r2SCAN gives hexagonal Ga₃RuSc₃Ge₂ (#189) a free-carrier plasma frequency of 2.21 eV, a Fermi-surface rms average of v_F of 3.63 ×10⁵ m/s, a ρλ of 37.3 ×10⁻¹⁶ Ω m², a minimum plasma frequency of 1.94 eV, a maximum plasma frequency of 2.67 eV and a resistivity × MFP along the best axis of 25.4 ×10⁻¹⁶ Ω m².

r2SCAN gives Tb3FeB7 (Cmcm) a free-carrier plasma frequency of 1.94 eV, a Fermi-surface rms average of v_F of 3.04 ×10⁵ m/s, a ρλ of 41.7 ×10⁻¹⁶ Ω m², a minimum plasma frequency of 1.69 eV, a maximum plasma frequency of 2.28 eV and a resistivity × MFP along the best axis of 30.0 ×10⁻¹⁶ Ω m².